AlCuTi2 in P2_1/m by r²SCAN => cell parameter a 5.653 angstrom, unit-cell parameter b 2.879 angstrom, c-axis lattice parameter 7.961 angstrom, density ρ 5.090 g/cm3, average distance from each atom to its closest neighbor 2.625 angstrom, lattice angle β of the conventional cell 110.3 degrees
gallium antimonide (GaSb) in R-3m, neutral vacancy on the Sb sublattice (V(Sb)), Ga-rich case, periodic cell with 28 atoms by optPBE-vdW => formation energy 1.73 eV
Ga3AlMg2O8 in Cm by r²SCAN => ε_∞ (isotropic average) 3.404, mean long-wavelength refractive index 1.845
WSi2C3, film with its surfaces parallel to the (010) planes, ca. 14 Å thick, in the ordered crystal's own setting by HSE06 => electronic DOS in a window of about ±0.2 eV centered on the Fermi energy 0.184 states/eV per atom
TiZr2S4Se2 in Cm, freestanding sheet, thickness of 2 layers by HSE03 => computed lowest direct band-gap energy E_dir 1.119 eV
Hf2Nb2VC5 in R-3m, Ta substituting for Nb, 1 in 8 by HSE06 (remark: doubtful: it includes the strain energy of another functional's geometry) => substitutional energy -0.37 eV
(010)-oriented Ag3AuMg surface in Cmcm, 10.4 Å thick film by MS-PBEl => electronic DOS in a window of about ±0.2 eV centered on the Fermi energy 0.286 states/eV per atom
(110)-oriented Al2CuPt3 surface in P4/mmm, 4.0 Å thick film by HSE12s+SOC (remark: doubtful: it includes the strain energy of another functional's geometry) => specific surface energy 1.64 J/m²
CaBiTe2Br in C2/m by HSE06 => computed E_g 1.87 eV
strontium orthogermanate (Sr2GeO4) in Fddd, (010) surface, 10.4 Å thick film by optB86b-vdW => computed E_g 2.58 eV
Cs2NaVO4 in P21/m, (010) surface, 12.3 Å film by vdW-DF-cx => valence band maximum below the vacuum level 4.75 eV
SnPd5 in Cmmm, neutral vacancy on the Pd sublattice (V(Pd)) (site 1 of 3), Pd-rich case, periodic cell with 36 atoms by rev-vdW-DF2 (remark: doubtful: it includes the strain energy of another functional's geometry) => formation energy 0.65 eV
Ga3In4BSb8 in P3m1 by MS-B86bl => electronic DOS in a window of about ±0.4 eV centered on the Fermi energy 0.087 states/eV per atom, InBSb2–InGaSb2 mixing energy (P3m1 endmembers as reference) -1.381 meV per atom
HfSn3S4Se4 in Cm, sheet, 2 layers by MACE-MPA-0+D3(BJ) (machine-learned potential) => energy of cleavage 0.40 J/m²
(101)-oriented ZnBaSe2 surface in P4_2/m, 12.8 Å thick film by HSE03+SOC => valence band maximum below the vacuum level 5.78 eV
Sc2Sb2SeS5 in Pm by PET-OMat-S+D3(BJ) (machine-learned potential) => cell volume per atom 23.0 Å3/atom
PtHfS4 in C2/m, freestanding sheet, 1-layer slab by HSE06+D3(BJ) => valence band maximum below the vacuum level 6.73 eV
Bi2Ti4O11 in P-1, S substituting for O (site 5 of 6), 1 in 22 by DSH => computed largest spacing between adjacent energy levels near the Fermi level 4.242 eV, computed E_gap (HOMO-LUMO) 4.242 eV [lab value: undoped Bi2Ti4O11 (monoclinic, C2/c): optical gap = 3.24 eV (powder, UV-Vis diffuse reflectance)]
(100)-oriented Ni3PdCo3 surface in I4mm, 5.0 Å thick film by WC => electronic DOS in a window of about ±0.2 eV centered on the Fermi energy 1.401 states/eV per atom, spin polarization ratio near the Fermi energy -78.60 %, maximum atom-resolved spin moment 1.933 Bohr magnetons
Cu3Ag5 in P4mm, Zn atom occupying a Cu lattice site (Zn(Cu)) (site 1 of 3), substituted fraction x = 1/12 by r²SCAN+rVV10 => electronic DOS in a window of about ±0.4 eV centered on the Fermi energy 0.279 states/eV per atom
AgCo4Ir3 in P2/m, Mn atom occupying a Co lattice site (Mn(Co)) (site 1 of 3), substituted fraction x = 1/16 by MACE-MPA-0 (machine-learned potential) => substitutional energy -0.55 eV
CaLa2Zn in P4mm, (110) surface, 5.2 Å film by r²SCAN => specific surface energy 0.66 J/m²
TiSrSb2 in R-3m by r²SCAN-L => electronic DOS in a window of about ±0.2 eV centered on the Fermi energy 0.350 states/eV per atom, ⟨v_F⟩ 3.793 10⁵ m/s
Sn2GaLa6 in P-62m by OFR2 => electronic DOS in a window of about ±0.2 eV centered on the Fermi energy 1.082 states/eV per atom